Simulation summary

AlGaSb2O8 in P2 / GGA-PBEsol / formation energy referenced to the Pnc2 phases of GaSbO₄ and AlSbO₄ 0.556 meV per atom